DFT results

Calculations on an atomically thin sheet of InGa₅Se₅S in No. 8 (2-layer) with HISS (remark: doubtful) yield an average electron effective mass of 0.17 m_e. With revTPSS, we obtain for Li substituting for Ga in LaScGa2 in P4/mmm (25% Li) a D(E) averaged from about 0.4 eV below to about 0.4 eV above E_F of 0.654 states/eV per atom. Calculations on the (110) surface of CrIr5 in Amm2 (3.4 Å film) with DFT (r2SCAN) yield a calculated band gap of 0.00 eV. With PET-MAD-S 1.6 (machine-learned potential), we obtain for Hf₃V₂W₄ in No. 71 a bulk modulus K of 155 GPa. With MACE-MPA-0 (machine-learned potential), we obtain for Ge incorporated on the As sublattice (Ge_As) (site 2 of 3) in In₆PAs₅ in No. 146 (substitution level 1/20) a ΔE_sub of 0.84 eV. Calculations on the neutral Ag vacancy (V_Ag) in Ag₂CdSnS₂Se₂ in No. 5 (supercell size: 32 atoms, reference: pure elements) with DFT (PBEsol) yield an E_form of 0.74 eV. With GAM, we obtain for neutral In on the Mg site (In_Mg) (site 3 of 3) in Mg₅In in No. 65 (36-atom host supercell, In-rich regime) (remark: doubtful: it includes the strain energy of another functional's geometry) an E_form of -0.11 eV. With AM05, we obtain for N incorporated on the C sublattice (N_C) (site 2 of 2) in HfNb₄C₃ in No. 194 (16.7% N substitution) a D(E) averaged from about 0.4 eV below to about 0.4 eV above E_F of 0.615 states/eV per atom. With vdW-DF2, we obtain for Pb₆S₂SeTe₃ in No. 12 (remark: doubtful) a m_h* (harmonic average over directions) of 0.134 m_e. With DFT (r2SCAN), we obtain for ordered Cs₀.₅K₀.₁₂₅Rb₀.₃₇₅CdSb₀.₅As₀.₅ in No. 1 an enthalpy of mixing ΔH_mix from the P1 end members CsRbCd₂SbAs and CsKCd₂SbAs of 0.199 meV atom⁻¹. With DFT (PBEsol), we obtain for MoPd2Au2 in P-3m1 a mean atomic volume of 15.7 Å³ per atom. Calculations on AgAu₅Zn₃Ga₆ in No. 157 (mid pair) with r2SCAN+SOC yield a D(E) averaged from about 0.4 eV below to about 0.4 eV above E_F of 0.341 states/eV per atom. With PBEsol+U+SOC, we obtain for HoCuAs₂ in No. 129 a D(E) averaged from about 0.2 eV below to about 0.2 eV above E_F of 0.247 states/eV per atom, a largest atomic spin magnetic moment of 3.835 μB and a largest single-atom μ_orb (magnitude) of 3.316 μB. With HSE06+D3(BJ), we obtain for HfTaV₂S₈ in No. 10 a net spin moment of 0.25 μB per atom. With DFT (r2SCAN), we obtain for Zr₄C₂O in No. 12 a cell parameter a of 12.26 Å, a b-axis lattice constant of 3.279 Å, a cell length c of 5.683 Å, a ρ of 6.609 g cm⁻³, an average nearest-neighbor distance ⟨d_NN⟩ of 2.278 Å and a lattice angle β of the conventional cell of 117.1 deg. Calculations on the (010) surface of Sc3CoCu2 in Cmmm (13.4 Å film) with DFT (PBEsol) yield a net spin moment of 0.03 μB per atom. With hybrid DFT (HSE06), we obtain for the (110) surface of NiAlGe in F-43m (7.9 Å film) (remark: doubtful) a D(E) averaged from about 0.2 eV below to about 0.2 eV above E_F of 0.462 states/eV per atom. Calculations on a (100) thin film of SrCu₂As₂ (thickness ≈ 11 Å, indices referred to the ordered cell, Ni substituted for the outermost Cu) with hybrid DFT (HSE06) yield a calculated band gap of 0.00 eV. Calculations on a (101) slab of Pt₃Ga in No. 140 (9.0 Å thick layer) with PET-OMat-S (machine-learned potential) yield a surface energy σ of 1.33 J/m². With DFT (r2SCAN), we obtain for InAl₅P₂Bi₃As in No. 1 an average electron effective mass of 0.07 m_e. Calculations on Mn₅Fe₂Ni₃ in No. 65 with DFT (r2SCAN) (remark: doubtful: this method may have relaxed the cell to another structure than the given one; without LO-TO splitting) yield a highest-frequency Γ mode without LO–TO splitting of 324 cm-1. Calculations on the neutral Au vacancy (V_Au) (4-fold site) in Sr₂MgAu₃Al₄ in No. 115 (30-atom supercell) with DFT (r2SCAN) yield a D(E) averaged from about 0.4 eV below to about 0.4 eV above E_F of 0.475 states/eV per atom. With SG4, we obtain for the neutral Pd vacancy (V_Pd) in ScPdZn₄ in No. 216 (supercell size: 24 atoms, reference: pure elements) (remark: doubtful: it includes the strain energy of another functional's geometry) an E_form of 2.31 eV. Calculations on the neutral O vacancy (V_O) (site 3 of 3) in AgInSe₂O₈ in No. 12 (36-atom supercell) with hybrid DFT (HSE06) yield a calculated max. energy gap near E_F of 3.020 eV and a calculated highest occupied to lowest unoccupied eigenvalue gap of 3.020 eV. With rev-vdW-DF2, we obtain for a sheet of In2TeSe in P63mc (2 layers) a m_h* (harmonic average over directions) of 1.735 m_e. With N12, we obtain for Sr₂Ag₂PBi in No. 156 (remark: doubtful: it includes the strain energy of another functional's geometry) a formation energy from the elements of -0.47 eV atom⁻¹. With SCAN+rVV10, we obtain for Ba₃Pb₅Si₄O₁₆ in No. 6 (remark: doubtful: it includes the strain energy of another functional's geometry) an enthalpy of mixing ΔH_mix from the Pnma end members Ba₂SiO₄ and Pb₂SiO₄ of -13.49 meV atom⁻¹. Calculations on Si incorporated on the Ga sublattice (Si_Ga) in ordered LaGa₀.₅Al₂.₅ in No. 38 (substitution level 1/4) with r2SCAN+SOC yield a D(E) averaged from about 0.4 eV below to about 0.4 eV above E_F of 0.294 states/eV per atom. With DFT (PBEsol), we obtain for a (010) slab of Ba₂GeO₂S₂ in No. 11 (12.2 Å thick layer) an ionization potential (IP) of 5.73 eV. With hybrid DFT (HSE06), we obtain for the neutral Sn vacancy (V_Sn) (site 1 of 3) in ordered Sn₀.₃Si₀.₇ in No. 44 (30-atom host supercell, Sn-rich regime) (remark: doubtful: it includes the strain energy of another functional's geometry) an E_form of 0.37 eV. With DFT (r2SCAN), we obtain for Pb substituting for Sb in CsCaSbCl6 in P312 (16.7% Pb) a total spin moment m_s of the cell of 1 μB and a largest atomic spin magnetic moment of 0.094 μB. Calculations on a neutral interstitial O atom (Oᵢ) in MgIn₂Se₄ in No. 111 (supercell size: 28 atoms, reference: pure elements) with revTPSS (remark: doubtful: it includes the strain energy of another functional's geometry) yield an E_form of -0.59 eV.